Simulation summary

NbVAl2 [I4/mmm]; r²SCAN (remark: without LO-TO splitting); maximum zone-center phonon frequency (no LO-TO splitting) 351 cm-1
In$_{9}$Al$_{3}$Ru$_{4}$ [P1], +2.4% biaxial strain in the (001) plane, other dimensions held; GGA-PBEsol (remark: without LO-TO splitting); maximum zone-center phonon frequency (no LO-TO splitting) 323 cm-1
Ga$_{2}$Ag$_{2}$Y [Fmmm]; r²SCAN; electronic DOS in a window of about ±0.4 eV centered on the Fermi energy 0.474 states/eV per atom; highest zone-center phonon frequency of the computed cell 250.8 cm-1
PbSr$_{3}$O$_{4}$ [Amm2]; r²SCAN; average volume per atom 17.4 A^3/atom